First-principles data

Q: What does r2SCAN+U with independent particles and HSE06's gap give for Nb3V3O8 (space group P21/m) (gap: HSE06, wavelength: 1550, thickness: 500)?
A: The spread of the absorption onset energy E_onset between polarisations is 0.32 eV, the optical absorption coefficient α at 1550 nm is 0.00 per μm, the photovoltaic efficiency limit for an absorber thickness of 500 nm is 22.7 % and the electronic contribution to the relative permittivity at the independent-particle level is 9.01.